* bond-cleaving attack of water, assisted by H<sub>3</sub>PO<sub>4</sub>, on the Si–O bond of the SiON cluster model Si(NH<sub>2</sub>)<sub>2</sub>(OH)-OSiH<sub>3</sub> in the aqueous phase, 1 M etchant, 3 more waters treated explicitly, associative channel: LC-ωPBE-D3(BJ)/SMD//B3LYP-D4 (remark: this method missed its lab check; probably overstates the barrier, as another protonated group would leave first) log10 of the Eyring rate per bond in s⁻¹ (25 °C, 1 mol/L of etchant) 2.2
* aqueous Si(OH)<sub>2</sub>F-OSiH<sub>3</sub> + HF<sub>2</sub>⁻ reaction (Si–O cleavage, SiO<sub>2</sub> cluster model), 1 M etchant, 6 more waters treated explicitly, associative channel: LC-ωPBE-D3(BJ)/SMD//B3LYP-D4 (remark: this method missed its lab check; the change with temperature is unreliable) log10 of the Eyring rate per bond in s⁻¹ (80 °C, 1 mol/L of etchant) 5.5
* HF-mediated Al–P bond scission in the AlP model cluster AlCl2(H2O)-PH2 in water, plus 3 explicit H2O, etchant conc. 1 M, route beginning with attachment of the incoming group to the metal: r2SCAN-D4/SMD//B3LYP-D4 (remark: this method missed its lab check; the change with temperature is unreliable; the metal has fewer neighbors than in many solids, so may react far more easily than its film; the metal may hold too few waters; ωB97M-V's barriers on metals are below measured ones) log10 of the Eyring rate per bond in s⁻¹ (80 °C, 1 mol/L of etchant) 4.4
* cleavage of the SiH(OH)-Si back bond (the Si-Si bond) by aqueous F⁻ and NH<sub>4</sub>⁺ on an edge of a ten-atom Si cluster capped with H, representing a Si(100) face, explicit solvation by 3 extra waters, 1 molar etchant in preassociated form, associative channel: LC-ωPBE-D3(BJ)/SMD//B3LYP-D4 (remark: this method missed its lab check; the change with temperature is unreliable; B3LYP-D4 and ωB97M-V disagree, so the saddle may be misplaced) log10 of the Eyring rate per bond in s⁻¹ (80 °C, 1 mol/L of preassociated etchant) 1.2
* Si-N bond breaking by H2O (H<sub>2</sub>SO<sub>4</sub>-assisted, aqueous, Si3N4 cluster model Si(NHSiH<sub>3</sub>)<sub>2</sub>F-NHSiH<sub>3</sub>), explicit solvation by 3 extra waters, 1 molar etchant in preassociated form, associative channel: ωB97M-V/C-PCM//B3LYP-D4 (remark: this method missed its lab check; the change with temperature is unreliable; another of the molecules may react from a side branch more easily; ωB97M-V's Si-N barriers are far below those from measured etch rates) log10 of the Eyring rate per bond in s⁻¹ (80 °C, 1 mol/L of preassociated etchant) 3.7, log10 of the Eyring rate per bond in s⁻¹ (160 °C, 1 mol/L of preassociated etchant) 3.4
* H<sub>3</sub>PO<sub>4</sub> attack on a SiF<sub>3</sub>-OSi(OH)<sub>3</sub> cluster representing SiO<sub>2</sub> with Si–O bond rupture in aqueous medium, 1 M etchant, 4 more waters treated explicitly, associative channel: ωB97M-V/C-PCM//B3LYP-D4 (remark: this method missed its lab check; the change with temperature is unreliable; the vibrations don't confirm a saddle) log10 of the Eyring rate per bond in s⁻¹ (80 °C, 1 mol/L of etchant) 3.1, log10 of the Eyring rate per bond in s⁻¹ (160 °C, 1 mol/L of etchant) 2.6
* the aqueous cleavage of the Sc-N bond of ScCl2(H2O)-NHSc(OH)2(H2O) (a cluster model of ScN) by water, 3 further explicit waters, in pure water, hydrolysis: PBE0-D3(BJ)/SMD//B3LYP-D4 (remark: this method missed its lab check; the change with temperature is unreliable; the metal has fewer neighbors than in many solids, so may react far more easily than its film; the metal may hold too few waters; ωB97M-V's barriers on metals are below measured ones; forms with a further bridge, which can be much lower, were left out) log10 of the Eyring rate per bond in s⁻¹ (80 °C, in pure water) 4.0, log10 of the Eyring rate per bond in s⁻¹ (160 °C, in pure water) 5.5
* the aqueous oxidation of the Ga-P bond of GaCl2(H2O)-PH2 (a cluster model of GaP) by H2O2, 3 further explicit waters, etchant at 1 mol/L, multistep oxidation: ωB97M-V/SMD//B3LYP-D4 (remark: this method missed its lab check; the change with temperature is unreliable; B3LYP-D4 and ωB97M-V disagree, so the saddle may be misplaced; probably too high, as this functional overestimates saddles with a long O-O bond; the metal has fewer neighbors than in many solids, so may react far more easily than its film; the metal may hold too few waters; ωB97M-V's barriers on metals are below measured ones) log10 of the Eyring rate per bond in s⁻¹ (80 °C, 1 mol/L of etchant) -3.8
* aqueous oxidation of the Si-H bond of SiH2(CH3)-H (a cluster model of hydrogen-rich SiC or SiCO) by peracetic acid, 1 M etchant, +3 explicit H2O, multi-step oxidation: DLPNO-CCSD(T)/CBS//B3LYP-D4 plus ωB97M-V/SMD solvation (remark: this method missed its lab check; the change with temperature is unreliable) log10 of the Eyring rate per bond in s⁻¹ (80 °C, 1 mol/L of etchant) -9.7
* silicon–carbon bond rupture by OH⁻ together with N(CH<sub>3</sub>)<sub>4</sub>⁺ in water for the Si(OH)<sub>2</sub>F–CH<sub>3</sub> cluster representing a low-k organosilicate, explicit solvation by 3 extra waters, 1 molar etchant in preassociated form, associative channel: PBE0-D3(BJ)/SMD//B3LYP-D4 (remark: this method missed its lab check; the change with temperature is unreliable; B3LYP-D4 and ωB97M-V disagree, so the saddle may be misplaced) log10 of the Eyring rate per bond in s⁻¹ (80 °C, 1 mol/L of preassociated etchant) -6.7
* aqueous TaO(OH)<sub>2</sub>-OTaO(OH)<sub>2</sub> + OH⁻ reaction (Ta–O cleavage, Ta<sub>2</sub>O<sub>5</sub> cluster model), 3 additional explicit water molecules, 1 M etchant, hydrolysis: ωB97M-V/C-PCM//B3LYP-D4 (remark: this method missed its lab check; the change with temperature is unreliable; the metal has fewer neighbors than in many solids, so may react far more easily than its film; the metal may hold too few waters; ωB97M-V's barriers on metals are below measured ones; forms with a further bridge, which can be much lower, were left out) log10 of the Eyring rate per bond in s⁻¹ (80 °C, 1 mol/L of etchant) 4.4
* In–O bond cleavage in In(OH)<sub>2</sub>(H<sub>2</sub>O)-OIn(OH)<sub>2</sub>(H<sub>2</sub>O) (In<sub>2</sub>O<sub>3</sub> cluster model) by two HF molecules in aqueous solution, microsolvated by 3 additional H2O, c(preassociated etchant) = 1 mol/L, entering ligand first adds to the metal center: ωB97M-V/C-PCM//B3LYP-D4 (remark: this method missed its lab check; the change with temperature is unreliable; the metal has fewer neighbors than in many solids, so may react far more easily than its film; the metal may hold too few waters; ωB97M-V's barriers on metals are below measured ones; forms with a further bridge, which can be much lower, were left out) log10 of the Eyring rate per bond in s⁻¹ (80 °C, 1 mol/L of preassociated etchant) 5.6
* aqueous oxidation of the Ge-Ge bond of Ge(OGeH3)(GeH3)2-GeH3 (a cluster model of germanium under its native oxide) by H2O2, oxidation by a one-step mechanism, 1 mol dm⁻³ etchant, 3 explicit water molecules added: LC-ωPBE-D3(BJ)/SMD//B3LYP-D4 (remark: this method missed its lab check; the change with temperature is unreliable; ωB97M-V's barriers for Ge and SiGe are far above those from measured etch rates) log10 of the Eyring rate per bond in s⁻¹ (80 °C, 1 mol/L of etchant) -14.1
* attack of aqueous OH⁻, accompanied by N(CH<sub>3</sub>)<sub>4</sub>⁺, that breaks the Ge–Ge bond of the Ge cluster model Ge(GeH<sub>3</sub>)<sub>3</sub>-GeH<sub>3</sub>, 1 M pre-complexed etchant, +3 explicit H2O, direct reaction, no adduct formed: ωB97M-V/C-PCM//B3LYP-D4 (remark: this method missed its lab check; the change with temperature is unreliable; ωB97M-V's barriers for Ge and SiGe are far above those from measured etch rates) log10 of the Eyring rate per bond in s⁻¹ (80 °C, 1 mol/L of preassociated etchant) -4.5
* breaking of the silicon-silicon bond in SiH<sub>2</sub>(SiH<sub>3</sub>)-SiH<sub>3</sub> (a molecular model of silicon) by HF under aqueous conditions, 1 extra explicit H2O, 1 M etchant, associative mechanism: ωB97M-V/C-PCM//B3LYP-D4 (remark: this method missed its lab check; the change with temperature is unreliable) log10 of the Eyring rate per bond in s⁻¹ (80 °C, 1 mol/L of etchant) -14.3
* HF-induced Zr–O bond scission in ZrF<sub>3</sub>-OSi(OH)<sub>3</sub> (a cluster representing zirconium silicate) in water, microsolvated by 3 extra waters, 1 mol/L etchant, metal binds the entering ligand first: ωB97M-V/C-PCM//B3LYP-D4 (remark: this method missed its lab check; the change with temperature is unreliable; the metal has fewer neighbors than in many solids, so may react far more easily than its film; the metal may hold too few waters; ωB97M-V's barriers on metals are below measured ones; forms with a further bridge, which can be much lower, were left out) log10 of the Eyring rate per bond in s⁻¹ (80 °C, 1 mol/L of etchant) 9.3
* F⁻-mediated splitting of Si(OH)<sub>2</sub>F-OSiH<sub>3</sub> (SiO<sub>2</sub> model cluster) at its Si–O bond under aqueous conditions, 1 M etchant, 6 more waters treated explicitly, associative channel: LC-ωPBE-D3(BJ)/SMD//B3LYP-D4 (remark: this method missed its lab check; the change with temperature is unreliable) log10 of the Eyring rate per bond in s⁻¹ (80 °C, 1 mol/L of etchant) 1.5
* Si-Si bond cleavage in SiF<sub>3</sub>-Si(OH)<sub>3</sub> (a cluster model of silicon) by OH⁻ in aqueous solution, 1 M etchant, 3 more waters treated explicitly, associative channel: ωB97M-V/C-PCM//B3LYP-D4 (remark: this method missed its lab check; the change with temperature is unreliable) log10 of the Eyring rate per bond in s⁻¹ (80 °C, 1 mol/L of etchant) 0.2
* oxidation of the Ge–Si bond in the SiGe cluster model GeH(SiH<sub>3</sub>)(OH)-SiH<sub>3</sub> by ClO⁻ in water, 1 M etchant, +3 explicit H2O, multi-step oxidation: r2SCAN-D4/SMD//B3LYP-D4 (remark: this method missed its lab check; the change with temperature is unreliable; only the oxidant's O transfer was searched, and its Cl transfer may be much faster; ωB97M-V's barriers for Ge and SiGe are far above those from measured etch rates) log10 of the Eyring rate per bond in s⁻¹ (80 °C, 1 mol/L of etchant) 5.8
* the aqueous cleavage of the Ge-Si bond of GeH2(SiH3)-SiH3 (a cluster model of SiGe) by HF2⁻, 6 further explicit waters, etchant at 1 mol/L, direct path with no adduct: r2SCAN-D4/SMD//B3LYP-D4 (remark: this method missed its lab check; the change with temperature is unreliable; ωB97M-V's barriers for Ge and SiGe are far above those from measured etch rates) log10 of the Eyring rate per bond in s⁻¹ (80 °C, 1 mol/L of etchant) -12.3
* the aqueous cleavage of the Si-O bond of Si(OH)2F-OSi(OH)3 (a cluster model of SiO2) by acid hydrolysis with H3O⁺, 4 further explicit waters, etchant at 1 mol/L, associative path: LC-ωPBE-D3(BJ)/SMD//B3LYP-D4 (remark: this method missed its lab check; the change with temperature is unreliable; probably too high, as the hydronium must stay beside the bond) log10 of the Eyring rate per bond in s⁻¹ (80 °C, 1 mol/L of etchant) 0.9, log10 of the Eyring rate per bond in s⁻¹ (160 °C, 1 mol/L of etchant) 0.9
* the aqueous cleavage of the Ti-O bond of Ti(OH)3-OTi(OH)3 (a cluster model of TiO2) by F⁻, 3 further explicit waters, etchant at 1 mol/L, a path on which the metal first binds the new group: r2SCAN-D4/SMD//B3LYP-D4 (remark: this method missed its lab check; the change with temperature is unreliable; the metal has fewer neighbors than in many solids, so may react far more easily than its film; the metal may hold too few waters; ωB97M-V's barriers on metals are below measured ones; forms with a further bridge, which can be much lower, were left out) log10 of the Eyring rate per bond in s⁻¹ (80 °C, 1 mol/L of etchant) 5.6
* aqueous Si(OH)F<sub>2</sub>-OSi(OH)<sub>3</sub> + H<sub>2</sub>F<sub>3</sub>⁻ reaction (Si–O cleavage, SiO<sub>2</sub> cluster model), 1 M etchant, 3 more waters treated explicitly, associative channel: PBE0-D3(BJ)/SMD//B3LYP-D4 (remark: this method missed its lab check; the change with temperature is unreliable) log10 of the Eyring rate per bond in s⁻¹ (80 °C, 1 mol/L of etchant) 7.9
* hydrolysis of the Si–O bond of Si(CH<sub>3</sub>)(OH)<sub>2</sub>-OSiH<sub>3</sub> (a low-k organosilicate cluster model) in aqueous solution, associative mechanism, in pure water, 4 extra water molecules treated explicitly: ωB97M-V/C-PCM//B3LYP-D4 (remark: this method missed its lab check; the change with temperature is unreliable) log10 of the Eyring rate per bond in s⁻¹ (80 °C, in pure water) -4.7, log10 of the Eyring rate per bond in s⁻¹ (160 °C, in pure water) -3.5